DFT results

Q: What does optB88-vdW give for CuAg7 (I4/mmm, #139) (remark: doubtful: it includes the strain energy of another functional's geometry)?
A: The formation energy is 0.07 eV per atom.

Task: estimate the DFT (r2SCAN) result for Mn6CN2 (P-31m, #162) (external pressure of 5 GPa).
Answer: density of states within about 0.2 eV of the Fermi level 0.516 states/eV per atom, spin polarisation near the Fermi level -6.46 % and largest spin moment on one atom 2.453 μB

Q: What does mBEEF give for TiTa4Fe5 (P4/mmm) (-2.4% biaxial strain in the (001) plane) (remark: doubtful)?
A: The density of states within about 0.2 eV of the Fermi level is 0.644 states/eV per atom, the spin polarisation near the Fermi level is 58.28 % and the largest spin moment on one atom is 1.411 μB.

Q: What does DFT (r2SCAN) give for CeCoAl4 (Cmcm)?
A: The density of states within about 0.4 eV of the Fermi level is 0.981 states/eV per atom.